Calculated properties

r2SCAN gives La6Zn5Bi (Cmmm) an interband ε2 (3 eV) of 11 and an interband ε2 (5 eV) of 5.9. HSE06 gives PbBi6PtI12 (R-3) a computed band gap of 1.71 eV. r2SCAN+U shifted to the HSE06 gap gives FrZnVF6 (Imma) a refractive index at 589 nm (along a) of 1.55, a refractive index at 589 nm (along b) of 1.53 and a refractive index at 589 nm (along c) of 1.55. r2SCAN predicts that CrMn3N (Pmn21) has a plasma frequency of 2.74 eV, a rms Fermi velocity of 2.49 ×10⁵ m/s, a resistivity times mean free path of 18.4 ×10⁻¹⁶ Ω m², a lowest plasma frequency of 2.24 eV, a highest plasma frequency of 3.19 eV and a resistivity times mean free path along best axis of 14.4 ×10⁻¹⁶ Ω m².